DD-r2SCANH+SOC predicts that Cd4S2SeTe in No. 115 has a computed band gap of 1.58 eV. LDA gives Rb2LiInF6 in No. 225 a computed band gap of 5.75 eV.